Simulation summary

Compound  System  Method  ΔE for cation relaxation from the neutral equilibrium structure [eV]
gaseous B(NCO)3  name: tris(isocyanato)borane  ωB97M-V//ωB97X-D3(BJ)  -0.51